{"formula": "Na5Dy4Si4O16F", "sg": "I-4", "xc": "r2SCAN", "gravimetric heat capacity at constant volume (298 K) [J/(g K)]": 0.480}
{"formula": "CuAl₅Se₈", "sg": "C2", "xc": "r2SCAN", "wavenumber of the most intense infrared band [1/cm]": 298, "band strength A of the most intense IR absorption [km/mol]": 897, "total integrated IR intensity [km/mol]": 4487, "highest LO frequency of the IR-active modes [1/cm]": 426}
{"formula": "Cs₂P₃", "sg": "Fmmm", "xc": "HSE06 + SOC", "ni(900 K) [cm⁻³]": 3.2e+16}
{"formula": "CdAsP", "sg": "I2₁2₁2₁", "xc": "r2SCAN", "average on-site force constant of Cd [N/m]": 74, "average on-site force constant of As [N/m]": 159, "average on-site force constant of P [N/m]": 167}
{"formula": "La2ZrO5", "sg": "Pnma", "case": "electrons", "xc": "HSE06 + SOC", "absolute Seebeck coefficient S(T = 600 K) at doping level N = 1e+18 cm⁻³ [uV/K]": -720, "absolute Seebeck coefficient S(T = 600 K) at doping level N = 1e+19 cm⁻³ [uV/K]": -522, "absolute Seebeck coefficient S(T = 600 K) at doping level N = 1e+20 cm⁻³ [uV/K]": -325, "absolute Seebeck coefficient S(T = 600 K) at doping level N = 1e+21 cm⁻³ [uV/K]": -134}
{"formula": "double perovskite Sr₂MgOsO₆", "xc": "r2SCAN", "% change in a per 1% change in cell volume": 0.34, "percentage lattice strain Δc/c at 1% volume dilatation": 0.31}
{"formula": "K₂SrCdSb₂", "sg": "Pmc2₁", "xc": "r2SCAN + SOC", "remark": "The undoped crystal's own electrons and holes change the coefficient by 10 μV/K or more up to 10¹⁸ per cm³ at 600 K and up to 10¹⁹ at 900 K, and the second set's often at heavier doping and lower temperature too. Those values hang on the gap, and on giving electrons and holes the same relaxation time. r2SCAN usually makes a gap too narrow. HSE06 gives these bands a gap of 0.73 eV", "ratio of electrical conductivity to relaxation time at 300 K without doping [×10¹⁸ per Ω m s]": 1.3e-05, "ratio of electrical conductivity to relaxation time at 600 K without doping [×10¹⁸ per Ω m s]": 0.010, "ratio of electrical conductivity to relaxation time at 900 K without doping [×10¹⁸ per Ω m s]": 0.12}
{"formula": "GaTeCl", "sg": "Pnnm", "case": "T = 600 K", "xc": "r2SCAN+rVV10", "third- to second-order force ratio F3/F2 in percent at classical thermal displacements": 26, "percentage contribution of four-phonon processes to the scattering of heat-carrying phonons": 24, "percentage of κ_lat carried by phonon coherences": 9}
{"formula": "Sr₅N₂Se₂", "sg": "C2/m", "case": "T = 300 K", "xc": "r2SCAN+rVV10", "third- to second-order force ratio F3/F2 in percent at classical thermal displacements": 18, "percentage contribution of four-phonon processes to the scattering of heat-carrying phonons": 13, "percentage of κ_lat carried by phonon coherences": 13}
{"formula": "erbium cobaltate", "sg": "Pnma", "case": "T = 300 K", "xc": "r2SCAN+U", "κL [W/m·K]": 11, "lattice thermal conductivity without isotope scattering [W/m·K]": 11, "κph with boundary scattering for 100 nm grains [W/m·K]": 6.3, "lattice thermal diffusivity αL [mm²/s]": 3.6, "ρc_v [MJ/(m³ K)]": 3.07, "heat-capacity-weighted anharmonic phonon linewidth as a percentage of frequency": 1.3}
{"formula": "LaAgSb₂", "sg": "P4/nmm", "xc": "r2SCAN", "Tc with μ* = 0.10 [K]": 0.24, "Tc with μ* = 0.16 [K]": 0.00}
{"formula": "CaBe₂P₂", "sg": "P3̄m1", "case": "n-type conduction", "xc": "r2SCAN + SOC", "remark": "The undoped crystal's own electrons and holes change the coefficient by 10 μV/K or more up to 10¹⁸ per cm³ at 900 K, and the second set's often at heavier doping and lower temperature too. Those values hang on the gap, and on giving electrons and holes the same relaxation time. r2SCAN usually makes a gap too narrow. HSE06 gives these bands a gap of 1.36 eV", "largest ratio of power factor to scattering time at 300 K [×10¹⁰ W/(m K² s)]": 33, "largest ratio of power factor to scattering time at 600 K [×10¹⁰ W/(m K² s)]": 71, "largest ratio of power factor to scattering time at 900 K [×10¹⁰ W/(m K² s)]": 100}
{"formula": "distrontium stannate", "sg": "Cmce", "case": "n-type conduction", "xc": "r2SCAN + SOC", "absolute Seebeck coefficient S(T = 300 K) at doping level N = 1e+18 cm⁻³ [uV/K]": -376, "absolute Seebeck coefficient S(T = 300 K) at doping level N = 1e+19 cm⁻³ [uV/K]": -188, "absolute Seebeck coefficient S(T = 300 K) at doping level N = 1e+20 cm⁻³ [uV/K]": -57}
{"formula": "Y₁₀RhAl₃", "sg": "P6₃/mmc", "xc": "r2SCAN", "Y-projected mean phonon frequency [1/cm]": 116, "Rh-projected mean phonon frequency [1/cm]": 111, "Al-projected mean phonon frequency [1/cm]": 185}
{"formula": "Sr2Ga2SiO7", "sg": "P21", "xc": "r2SCAN", "vibrational free energy F_vib at T = 50 K [meV atom⁻¹]": 71, "vibrational free energy F_vib at T = 100 K [meV atom⁻¹]": 69, "vibrational free energy F_vib at T = 200 K [meV atom⁻¹]": 59, "vibrational free energy F_vib at T = 298 K [meV atom⁻¹]": 42, "vibrational free energy F_vib at T = 600 K [meV atom⁻¹]": -47, "vibrational free energy F_vib at T = 1000 K [meV atom⁻¹]": -218}
{"formula": "YZnSbO", "sg": "P4/nmm", "case": "at 600 K", "xc": "r2SCAN", "phonon thermal conductivity in the a direction inside one 100 nm grain [W/m·K]": 1.6, "intragrain lattice thermal conductivity along b for a grain size of 100 nm [W/m·K]": 1.6, "lattice thermal conductivity along the c axis within a single 100 nm grain [W/m·K]": 0.59}